First-principles data

We ran r2SCAN+rVV10 on a surface O atom (bonded to Ge, and to Hf of the adsorbate; 0.1 Å above the adsorbate-free surface's top heavy atom) beside reacted HfCp(NMe2)3 (turned into C11H24HfN3 (with H from the slab, on O)) on Ge(100)-(2×1):H,OH with one of each on every dimer and all OH along the same edge of the row (coverage 0.78 per nm²) (remark: other products may be lower) and found that its bond length d(O-Ge) is 1.76 Å and its oxygen–hafnium bond distance to the adsorbate is 1.97 Å.